We ran r2SCAN molecular dynamics on one impact of a neutral 5 eV Ar atom on graphite(0001) (incident at 45° from the normal, on a line that passes 2.00 Å from C at the top and 1.01 Å from C at the top, slab at 0 K) (remark: the total energy wasn't well conserved; one trajectory, not a mean) and found that its maximum recoil energy of any C target atom is 0.32 eV.